- Ca4Mg2As2BiSb (Cm), +1% uniaxial strain along [001]: HSE06 calculated E_g^dir 1.616 eV